1. cadmium telluride (CdTe) (Pnma), (0 1 0) facet, 9.5 Å thick: PBEsol+D3(BJ) (remark: doubtful: it includes the strain energy of another functional's geometry) surface energy 0.41 J/m2
2. Ca2GaSi (Amm2): r2SCAN meta-GGA volume 25.0 Å³/atom
3. Cd2Zn5S5Se2 (R3m), Cl substitutional on S (site 4 of 5), substitution level 1/15: r2SCAN meta-GGA lattice constant a 3.956 Å, lattice constant c 69.17 Å, mean distance from the doped site to its 4 nearest neighbours 2.664 Å, change in volume per atom 1.237 %
4. In6GaSn2(1 0 0) slab (C2/m), 6.2 Å thick: r2SCAN meta-GGA work function 4.22 eV
5. Cu4In4Te3SeS4 (P1): HSE06 hybrid DFT calculated band gap 0.23 eV
6. Tl2HgSnTe4(1 0 0) slab (I-42m), 12.6 Å thick: optB88-vdW electron affinity 4.64 eV
7. HfRu2Si2 (I4/mmm), Ge substitutional on Si, substitution level 1/10: r2SCAN meta-GGA substitution energy 0.89 eV
8. SrCoO2Br (Cmcm), Te substituting for Br, 1 in 6: DFT (PBEsol) substitution energy 2.45 eV
9. CsRb2Ag3P2 (R-3m): DFT-LDA volume 26.7 Å³/atom
10. Sr8Ag (I4/mmm), (001) surface, 4.4 Å film: HSE06 hybrid DFT calculated band gap 0.00 eV
11. LiAlO2 (I41/amd), (110) surface, 8.2 Å film: SCAN+rVV10 ionization potential 6.15 eV
12. Hf3W3C4Si2 (P3m1), neutral Hf vacancy (site 3 of 3), 48-atom cell: r2SCAN meta-GGA mean outward shift of the defect site's first shell of neighbours 0.064 Å
13. CsSiP2O7F (P2_1), Sb substitutional on P (site 2 of 2), substitution level 1/8: DFT (PBEsol) (remark: doubtful: the cell isn't fully relaxed) substitution energy 5.04 eV
14. Ti2Mo2SeTe7 (P3m1), Bi substitutional on Te (site 2 of 7), substitution level 1/21: r2SCAN+SOC (remark: doubtful: it includes the strain energy of another functional's geometry) substitution energy 1.39 eV
15. BaCuSi (P-6m2), (11-20) surface, 6.2 Å film: HSE06 hybrid DFT (remark: doubtful: it includes the strain energy of another functional's geometry) surface energy 0.71 J/m2
16. Sr2BaCa3N2Sb2 (Fmmm): r2SCAN meta-GGA electron effective mass 0.17 m_e
17. Ta3NbV6Si6 (Amm2), W substitutional on Ta (next to 5 Si, 2 Ta and 8 V), substitution level 1/6: HSE12s density of states within about 0.4 eV of the Fermi level 0.432 states/eV per atom
18. Nb2TaAu2 (Fmmm): r2SCAN meta-GGA lattice constant a 4.804 Å, lattice constant b 4.805 Å, lattice constant c 15.30 Å, density 14.31 g/cm³, mean distance to the nearest neighbour 2.841 Å, mean distance from Nb to its 14 nearest neighbours 3.036 Å
19. MnPdNiGa(1 0 0) slab (I-4m2), 3.8 Å thick: r2SCAN+SOC magnetic moment 1.15 μB/atom
20. Cs2NiBrCl5 (I4mm), I substitutional on Cl (site 1 of 2), x_I = 20%: EV93 onset of strong absorption (10 per μm) 1.456 eV, refractive index at 193 nm 1.916, extinction coefficient at 193 nm 0.041
21. AgInSeTe (R3m), As substitutional on Te, substitution level 1/7: SG4 density of states within about 0.4 eV of the Fermi level 0.282 states/eV per atom
22. Mg2STe(11-20) slab (R3m), 10.6 Å thick: HSE06 hybrid DFT surface energy 0.33 J/m2
23. Au4SiGeO6 (P1): TM onset of strong absorption (10 per μm) 2.740 eV, reflectance at 589 nm 21.20 %, refractive index at 589 nm 2.695, extinction coefficient at 589 nm 0.162, refractive index at 193 nm 1.883, extinction coefficient at 193 nm 1.173
24. Mg6CuZn(1 0 0) slab (I4/mmm), 6.6 Å thick: HISS work function 3.78 eV
25. Hf3MnIr2(1 1 0) slab (P4/mmm), 9.2 Å thick: mBEEF work function 4.08 eV
26. Mg5Rh6Si(0 1 0) slab (Cmmm), 19.3 Å thick: r2SCAN meta-GGA (remark: doubtful) density of states within about 0.2 eV of the Fermi level 0.438 states/eV per atom
27. MgHgZn2Se2S2 (Cm): r2SCANh+SOC calculated band gap 1.95 eV
28. TiBr2I (Ama2), neutral Ti-on-I antisite, 32-atom cell: r2SCAN+D3(BJ) (remark: doubtful) net spin moment of the cell 5.356 μB
29. Sn2Si6C7Ge (R3m), neutral Sn-site vacancy (site 1 of 2), 48-atom supercell, referenced to the pure elements: PET-MAD-S 1.6 (machine-learned potential) formation energy 4.93 eV
30. Li2IrBr2Cl4 (P-1): r2SCAN+D3(BJ) mean distance from Br to its 3 nearest neighbours 2.625 Å
31. ZrIn2Al (I4/mmm): DFT (PBEsol) volume 20.2 Å³/atom
32. BaLaPd2Sb2 (P-3m1): DFT (PBEsol) (remark: doubtful) density of states within about 0.4 eV of the Fermi level 0.494 states/eV per atom